Calculated properties

* SiH3Cl adsorbed on bare TiN(100), coverage 0.86 per nm², reacted: split into SiH3 (on N and Ti) and Cl (on Ti), 1 Si-Cl bond opened: RPBE (remark: the same calculation in r2SCAN+rVV10 missed its lab check; other products may be lower) reaction energy for chemisorption from the gas, with reaction at the surface (negative = exothermic) -0.46 eV